| Crystal | System | Theory | Remark | Core-level C 1s binding-energy shift (relative to C bonded to O and Co in gaseous Co(CO)3(NO)) [eV] | Initial-state part of the C 1s shift (relative to C bonded to O and Co in gaseous Co(CO)3(NO)) [eV] | Final-state (screening) part of the C 1s shift (relative to C bonded to O and Co in gaseous Co(CO)3(NO)) [eV] |
|---|---|---|---|---|---|---|
| α-cristobalite SiO2(101) with 4.9 single silanols per nm² | C atom (in C2CoNO3; bonded to O and Co; one of 2 alike) of the adsorbed product of the step Co(CO)3(NO) → Co(CO)2(NO)* + CO, coverage 0.61 per nm² | r2SCAN ΔSCF on r2SCAN+rVV10 geometries | not checked against measurements; the product may have lower forms | -1.10 | -0.46 | -0.64 |